DFT results

formula, symmetry, functional, remark, bulk modulus B_0 [GPa]
EuMn2Bi2, P-3m1, GGA-PBEsol, not the ground state, 37
Sr2Sn4Te5S, C2/m, GGA-PBEsol, -, 44